compound, space group, case, method, remark, result
elementary step cyclo[CH2CH2CH2CH2CH]_ads → cyclo[CH2CH2CH2CHCH]_ads + H_ads at the Si-terminated NiSi2(111) surface, -, -, harmonic transition-state theory on r²SCAN+rVV10//rev-vdW-DF2, the same calculation in rev-vdW-DF2 missed its lab check on barriers, log10 of the rate constant of the forward reaction in s⁻¹ at 200 °C -2.6; log10 of the rate constant of the forward reaction in s⁻¹ at 300 °C 0.2; log10 of the rate constant of the forward reaction in s⁻¹ at 400 °C 2.1; log10 of the reverse reaction rate per site in s⁻¹ at unit coverages and 300 °C 3.0
asymmetric 61.9° grain boundary (1 -5 5)/(-7 -1 1) (Σ17) in fcc Al, -, -, DFT (r2SCAN), -, Vxs/A 0.36 Å; shortest Al-Al contact 2.68 Å
"Si(100)-(2×1) fully terminated by H–Si–Si–OH dimers, all oriented the same way along the row", -, "reaction O-H* + InMe3 → O-InMe2* + CH4 (first ligand exchange), A_cell = 1.18 nm²", rev-vdW-DF2//r²SCAN+rVV10, not checked against measurements, initial-state adsorption energy ΔE_ads (negative if energetically favourable) -0.80 eV; E(separated products) − E(separated reactants) -1.71 eV; reaction energy from isolated reactants to adsorbed products (before desorption) -1.86 eV; desorption energy of the gas-phase product 0.16 eV
bare Ru(0001) slab, -, "reaction Ti(NMe2)4 → Ti(NMe2)3* + NMe2* (Ti(NMe2)4 = tetrakis(dimethylamido)titanium) at a full inhibitor layer of acetylacetone (enol) (bound by Hacac → C5H7O2* + ½ H2; 2.5 per nm²), less one molecule per cell,, in-plane cell area 1.57 nm²", optB88-vdW//r²SCAN+rVV10, "not checked against measurements; a product has no bond to the surface, and might desorb; the inhibitors move aside, over an unknown barrier", "ΔE, separated reactants → adsorbed products 0.37 eV"
"lone ruthenium (Ru) atom on free-standing monolayer h-BN with an isolated B vacancy, lattice stretched 2% in both in-plane directions", -, -, rev-vdW-DF2 on r²SCAN+rVV10 geometries, the same calculation in r2SCAN+rVV10 missed its lab check, "binding strength at the deepest site, measured from the isolated atom (positive if bound) 9.39 eV; ETS − E_free atom for penetration through the sheet -7.82 eV; energy relative to an adatom on the pristine sheet at its deepest site -8.06 eV; transition-state energy for passing through the sheet, relative to an adatom on the pristine sheet -6.49 eV"
a-InGaZnO (In:Ga:Zn = 1:4:1), -, "O atom (bonded to 1 In and 2 Ga; 2.63 Å from the defect) at an O vacancy holding two H (charge +2; as one H on metal and a hydroxyl; the missing O was bonded to 1 In and 2 Ga; nearest metals Ga at 1.6 Å, Ga at 2.0 Å, In at 2.6 Å, Ga at 3.2 Å and Ga at 3.3 Å)", LAK on r²SCAN geometries, such values missed their lab check; a learned potential made the glass, oxygen-17 quadrupolar coupling C_Q 5.10 MHz
amorphous Al2O3 with 7.2 OH/nm², -, "reaction [C6H6N]* + MoOCl4 → Cl* + [C6H6N]MoOCl3 at a full inhibitor layer of aniline (bound by aniline + OH* → C6H6N* + H2O; 4.5 per nm²), less one molecule per cell,, cell footprint 1.11 nm², gas pressure set to 10 Pa", transition-state theory on optB88-vdW//r²SCAN+rVV10, "not checked against measurements; from a constrained structure, not a true saddle; one patch of a glass that a learned potential made; the slab has a lower form; with estimated vibrations", "base-10 logarithm of the per-site net rate in s⁻¹ at 250 °C, assuming no competing reactions 3.4; base-10 logarithm of the per-site net rate in s⁻¹ at 400 °C, assuming no competing reactions 2.6; base-10 logarithm of the per-site net rate in s⁻¹ at 550 °C, assuming no competing reactions 2.1"
a-InGaZnO (In:Ga:Zn = 4:2:3), -, "Ga atom (neighbours O at 1.85, 1.85 and 1.89 Å; H at 1.60 Å; nearest metal Zn at 2.89 Å; 1.6 Å from the defect) at interstitial H (charge -1; as H on metal; nearest metals Ga at 1.6 Å, Zn at 2.0 Å, In at 2.7 Å, Zn at 3.0 Å and Zn at 3.3 Å)", DFT (r2SCAN), "not checked against measurements; a learned potential made the glass; usually not the lowest form at this charge; without the cell's charged background, about 0.2 eV higher per unit of positive charge; with the core hole its sign may differ", initial-state chemical shift of the Ga 1s binding energy from its mean in the defect-free film -0.06 eV; initial-state Ga 1s core-level shift (CLS) from the same atom's binding energy in the pristine structure -0.27 eV
Bi at the Σ5 (210)[001] symmetric tilt grain boundary in fcc Cu, -, one solute atom per 0.86 nm², DFT (PBEsol), only its sign in r2SCAN was checked against measurements, "Rice-Wang strengthening energy per solute atom (positive = strengthening, negative = embrittling), solute left at its as-cleaved site -1.74 eV"
rutile SnO2, P4_2/mnm, "hydrogen interstitial (H(i)), most stable geometry for each charge state", hybrid DFT (HSE06), not checked against measurements, "formation energy relative to the unstrained crystal at -1.5% hydrostatic volume strain, charge +1, Fermi energy at the valence band edge 40 meV; formation energy relative to the unstrained crystal at +1.5% hydrostatic volume strain, charge +1, Fermi energy at the valence band edge -41 meV; formation enthalpy change of the defect in charge state +1 with -2% equibiaxial strain in the (001) plane, Fermi energy at the valence-band edge 55 meV; formation enthalpy change of the defect in charge state +1 with +2% equibiaxial strain in the (001) plane, Fermi energy at the valence-band edge -77 meV; change in defect formation energy at -1% strain under uniaxial stress along [100] for charge state +1, most favorable orientation, Fermi level at the VBM -25 meV; change in defect formation energy at +1% strain under uniaxial stress along [100] for charge state +1, most favorable orientation, Fermi level at the VBM -37 meV"
"barium-doped HfO2 in the polar Pca2_1 phase, Ba on 6.25% of cation sites with compensating V_O on 3.12% of O sites", -, "fully relaxed Hf30Ba2O62 supercell, one special quasi-random structure", HSE06 on r²SCAN+rVV10 geometries, not checked against measurements, calculated band gap (counting any defect levels) 5.44 eV
polar o-phase (Pca21) Hf0.5Zr0.5O2 (100) film with 6 layers of metal ions and vacuum on both sides, -, "polar axis c, Hf and Zr in alternate planes, 1×2 cell, bare, doped with 1 Si for Hf per 51 Å² cell, dopants in the outermost cation layer at the face with the lower vacuum level before doping", LDA on r²SCAN+rVV10 geometries, not checked against measurements; the doped film is only metastable, dissolution energy of SiO2 (α-cristobalite) with formation of monoclinic HfO2 -0.078 eV per Si; Δ(ΔE_vac) on doping (higher minus lower vacuum-level face of the undoped film) 0.05 eV